Simulation summary

We ran optPBE-vdW on Mn₂Rh₂CoIrSi₂ (P4̄m2) (remark: doubtful: it includes the strain energy of another functional's geometry) and found that its ΔE_mix vs. F4̄3m MnRhCoSi and F4̄3m MnRhIrSi is 2.034 meV/atom.